Simulation summary

[r2SCAN+D3(BJ)-ATM] SnGeO4 [Pc]: average electron effective mass = 0.43 mₑ